DFT results

When La$_2$FeAlO$_6$ in I4/m (+3% biaxial strain in the (001) plane) is calculated with HISS (remark: not the ground state), the lowest optical phonon at the zone centre (negative if imaginary) is -110.8 cm⁻¹.
We ran r²SCAN on Te in R$\bar{3}$ (at 1.5 GPa) and found that its lowest optical phonon at the zone centre (negative if imaginary) is 66.14 cm⁻¹.
When 3R-LaCuO$_2$ is calculated with MACE-MPA-0 (machine-learned potential), the lowest optical phonon at the zone centre (negative if imaginary) is 112.0 cm⁻¹.
When AgInTe$_2$O$_8$ in C2/m is calculated with MACE-MPA-0 (machine-learned potential), the lowest optical phonon at the zone centre (negative if imaginary) is 37.46 cm⁻¹.